Calculations on ordered Mn₃Ge₀.₅Si₀.₅ in P4/mmm with r2SCAN yield a modulus of rigidity of 93 GPa and a Young's modulus (Y) of 228 GPa.
Calculations on Hf₄Ni₃P₈ in P4̄m2 with r2SCAN yield a modulus of rigidity of 81 GPa and a Young's modulus (Y) of 209 GPa.